Within r2SCAN, V₂AsC MAX phase is found to have a computed band gap of 0.00 eV. In experiments on it, the band gap is 0 eV (MAX phase, a metal, no gap).